Calculated properties

Formula; Case; Functional; Remark; Result
Sn-doped anatase TiO2 (5 Sn replacing Ti per 8 f.u.); one SQS supercell relaxed to zero stress, P2 symmetry, parent anatase axes, a ≤ b; r2SCAN+rVV10; "not checked against measurements; includes local shifts around the defects"; "mean polar off-centring of titanium along the a axis 0.003 Å; polar displacement parallel to b averaged over titanium sites 0.003 Å; average polar displacement of Ti along c 0.000 Å; ionic contribution to the polarization based on formal charges 0.1 μC/cm2"
antipolar Pbca phase of ZrO2 with 12.5% Ti substitution on the cation sublattice; unstressed, disorder represented by a single Zr28Ti4O64 quasirandom cell; HSE06 on r2SCAN+rVV10 geometries; not checked against measurements; energy relative to the polar orthorhombic Pca2_1 phase 4.4 meV per formula unit
regular Si-O bond near the interface of SiO2 on the polar faces of 4H-SiC; 0.1 Å into the amorphous SiO2 from interface 1, the Si face, (0001), of 4H-SiC against SiO2, total charge 0, reaction: Si-O + H2 → Si-H + H-O; HISS + transition-state theory with a kT/h prefactor; "one path at one site in one model; the reactants have a lower arrangement; not checked against measurements"; "log10 of the forward rate constant (s⁻¹) from the ZPE-corrected barrier at 125 °C -4.5; log10 of the forward rate constant (s⁻¹) from the ZPE-corrected barrier at 400 °C 2.9"
reaction MoOCl4(g) + 6 Si2Cl6(g) + H2(g) → MoSi2(s) + 10 SiCl4(g) + H2O(g); -; optB88-vdW//rev-vdW-DF2; this method missed its lab check, putting depositions too far uphill; "reaction energy without zero-point or thermal corrections -3.32 eV; reaction free energy at 200 °C with each gas at 1 bar -4.73 eV; reaction free energy at 300 °C with each gas at 1 bar -5.01 eV; reaction free energy at 400 °C with each gas at 1 bar -5.27 eV"
Rh–Pt pair (neutral atoms, isolated); most stable electronic state found, E = 0 for the dissociated atoms; scalar-relativistic MP2; "not checked against measurements; lacks spin-orbit coupling, which matters here"; "pair interaction energy at an interatomic distance of 1.8 Å 0.997 eV; pair interaction energy at an interatomic distance of 2 Å -1.847 eV; pair interaction energy at an interatomic distance of 2.2 Å -3.274 eV"
diffusion of the Co vacancy along the coincidence interface of Si-terminated CoSi2(111) with Ru(0001); commensurate 7:13 supercell, rotated 5.2°, with Ru strained 2%/2%; RPBE; "the same calculation in r2SCAN missed its lab check; an idealized interface"; "Em along [-101] 1.98 eV; Em along [1-21] 1.98 eV; lowest activation energy for migration along the boundary minus that in the bulk -0.33 eV; migration barrier in the easiest direction minus the bulk's, plus the segregation energy -0.81 eV"
N on O's site in amorphous In-Ga-Zn oxide (In:Ga:Zn = 10:1:1); at an O site originally bonded to Ga at 1.83 Å, Zn at 1.94 Å, In at 2.13 Å; HSE06; "a learned potential made the glass; not checked against measurements, and a related check on crystals missed; one site in one model; may include the glass's own relaxation"; (+/-) CTL above the VBM 1.96 eV
bare Ru(0001); "N atom (in C8H24N4Ta; bonded to 2 C and Ta, and to Ru of the surface; one of 3 alike) of the adsorbed product of the step Ta(NMe2)5 → Ta(NMe2)4* + NMe2*, coverage 0.99 per nm²"; r2SCAN+rVV10; the product may have lower forms; "shortest N–C bond 1.46 Å; longest N–C bond length 1.47 Å; N–Ta bond length 2.11 Å; d(N–Ru_surf) 2.20 Å; z coordinate relative to the highest non-hydrogen atom of the slab without adsorbate 2.4 Å"
tetragonal (P42/nmc) ZrO2 with N on 1.56% of the anion sites and F on 1.56% of the anion sites; no external stress, supercell composition Zr32O62NF; r2SCAN+rVV10; -; "effective coordination number (ECN) of Zr 6.7; mean Zr bond length 2.156 Å; effective coordination number (ECN) of O 3.3; mean O bond length 2.156 Å; effective coordination number (ECN) of N 3.8; mean N bond length 2.114 Å"
Mn on W's site in free-standing monolayer 2H-WS2; -; HSE06; such values missed their lab check; "(-/2-) CTL above the VBM 2.62 eV; (-/2-) CTL below the CBM -0.26 eV; ε(-1/-2) vs. vacuum -3.49 eV"
the aqueous cleavage of the In-P bond of In(OH)2(H2O)-PH2 (a cluster model of InP) by acetic acid; 3 further explicit waters, etchant at 1 mol/L, a path on which the metal first binds the new group; LC-ωPBE-D3(BJ)/SMD//B3LYP-D4; "this method missed its lab check; in ωB97M-V/SMD it lies below a neighboring minimum, so is no barrier from that side; includes the metal's uptake of water; the metal may hold too few waters"; G(TS4) − G(separated reactants) for In-P cleavage at 25 °C -3.5 kJ/mol
HCl on bare silicon(111), (2×2) with adatoms and rest atoms; undissociated, 0.65 molecules/nm²; RPA+rSE@PBEsol//r2SCAN+rVV10; "not checked against measurements; at best metastable, as a reacted form is lower in r2SCAN+rVV10"; adsorbate binding energy Eb (more negative = stronger binding) -0.25 eV
CH3CHCH2(a) → CH3CCH2(a) + H(a) on the Si-terminated (112) face of the tetragonal polymorph of WSi2; -; r2SCAN+rVV10//rev-vdW-DF2; not checked against measurements; reaction energy with each species adsorbed separately 0.06 eV
the gas-phase dissociative ionization e⁻ + InCl2(NEtMe) → InCl2⁺ + NEtMe + 2 e⁻; -; PBE0-D3(BJ)//ωB97X-D3(BJ); not checked against measurements; thermochemical onset at 0 K 10.34 eV
tetragonal (P42/nmc) ZrO2:Ga with Ga at a cation-site fraction of 6.25% and compensating V_O at an O-site fraction of 1.56%; epitaxial constraint: polar phase (111), biaxial strain -3%, orientation of lowest energy for this phase, 1 SQS, Zr30Ga2O63; r2SCAN+rVV10; the tetragonal cell is distorted, and is tetragonal only on average; "mass density 6.043 g cm⁻³; effective polar phonon wavenumber 258 cm-1"
amorphous In-Ga-Zn-O (In:Ga:Zn = 4:1:1); "In atom (with a share of the trapped electrons; neighbours O at 2.13, 2.16, 2.18 and 2.23 Å; nearest metal Zn at 3.03 Å; 1.96 Å from the defect) at an O vacancy (charge 0; the missing O was bonded to 3 In and 1 Zn; nearest metals Zn at 1.9 Å, In at 2.0 Å, In at 2.1 Å, In at 2.3 Å and In at 3.7 Å)"; r2SCAN; "such values missed their lab check, which had only other elements; a learned potential made the glass; it may ionize in a larger cell"; "¹¹⁵In NQCC (C_Q) 211 MHz; quadrupolar asymmetry parameter ηQ 0.63"
gas-phase silylation reaction Co(CH2CHCH2)(CO)3 + Si2H6 → Co(SiH3)(CO)3 + SiH3CH2CHCH2; -; transition-state theory with Eckart tunneling on r2SCAN-D4//ωB97X-D3(BJ); "not checked against measurements; part of the path wasn't followed, so the barrier may be higher"; "log10 of the bimolecular rate constant in cm³/(molecule·s) at 100 °C (high-pressure limit) -27.5; log10 of the bimolecular rate constant in cm³/(molecule·s) at 200 °C (high-pressure limit) -24.8; log10 of the bimolecular rate constant in cm³/(molecule·s) at 300 °C (high-pressure limit) -23.0; log10 of the bimolecular rate constant in cm³/(molecule·s) at 400 °C (high-pressure limit) -21.8"
amorphous indium zinc oxide with an atomic In:Zn ratio of 2:1; "O atom (neighbours In at 2.12 Å (which has 6 O), In at 2.14 Å (3 O), Zn at 2.15 Å (4 O), In at 2.20 Å (5 O); 2.47 Å from the defect) at an O vacancy holding one H (charge 0; as H on metal; the missing O was bonded to 3 In; nearest metals In at 2.0 Å, In at 2.0 Å, In at 2.7 Å, In at 3.4 Å and In at 3.5 Å)"; HSE06 on r2SCAN geometries; "not checked against measurements; a learned potential made the glass; it may ionize in a larger cell; this form is never the stable one in HSE06"; "¹⁷O isotropic hfcc -28.9 MHz; ¹⁷O HFC tensor principal value of least magnitude -21.4 MHz; intermediate-magnitude principal value of the ¹⁷O hyperfine tensor -21.6 MHz; largest-magnitude principal value of the ¹⁷O hyperfine tensor -43.9 MHz"
WCl5 on free-standing graphene; undissociated, 0.77 molecules/nm²; r2SCAN+rVV10; -; "deformation energy of the surface 0.00 eV; molecular deformation energy on adsorption 0.10 eV; adsorbate-surface interaction energy relative to the deformed fragments -0.62 eV; adsorption energy contribution from nonlocal vdW correlation -0.37 eV; change in zero-point vibrational energy on adsorption 0.01 eV; highest harmonic wavenumber of the adsorbate 437 cm-1"
CO adsorbed on β-Si3N4(0001) with 6.0 OH and 6.0 NH per nm²; coverage 0.67 per nm², intact; r2SCAN+rVV10; the surface is metastable, as it has a lower form; "deformation energy of the surface 0.02 eV; molecular deformation energy on adsorption 0.00 eV; adsorbate-surface interaction energy relative to the deformed fragments -0.21 eV; adsorption energy contribution from nonlocal vdW correlation -0.08 eV; change in zero-point vibrational energy on adsorption 0.02 eV; highest harmonic wavenumber of the adsorbate 2208 cm-1"
tellurium-doped germanium (Fd-3m) with a substitutional dopant concentration of 3.4×10²⁰ cm⁻³ (0.781 at.%); neutral dopants in a periodic supercell, undoped r2SCAN lattice parameters, without SOC, CBM taken at L; TASK on r2SCAN geometries; "not checked against measurements; its carriers are neither clearly free nor bound"; "height of the zone-center valley above the bottom of the conduction band in the pure host -0.077 eV; dopant-induced change in the offset of the zone-center conduction valley from the band edge 0.031 eV; Δ-valley energy at 0.81 Γ–X relative to the CBM (undoped) 0.439 eV; doped-minus-undoped energy of the conduction valley at fraction 0.81 along Γ–X, each referenced to its own band edge -0.098 eV"
silicon nitride cluster model Si(NH2)2F-NHSiH3 in the second intermediate state of its Si–N bond-breaking reaction with HF in water; "2 further explicit waters, etchant at 1 mol/L, associative path; at this point: adduct"; ωB97M-V/SMD//B3LYP-D4; -; "Wiberg bond order between the central Si and the leaving N 0.64; IAO charge on the central Si atom 1.85 e; IAO charge on the leaving N -1.20 e; Si-O Wiberg bond order (new bond) 0.58"
gas-phase dissociative ionization e⁻ + tBu-dad → (CH3)3CNCH⁺ + (CH3)3CNCH + 2 e⁻; parent molecule: 1,4-di-tert-butyl-1,4-diazabutadiene; PBE0-D3(BJ)//ωB97X-D3(BJ); -; thermochemical onset at 0 K 9.78 eV
near-interfacial Al-on-In defect (H added) in Al2O3 (amorphous) on In2O3(001) (bixbyite); in bixbyite In2O3, 3.7 Å from interface 1; r2SCAN; "one site in one model; shallow levels aren't counted"; charge state stable throughout the bixbyite In2O3 bandgap 1 e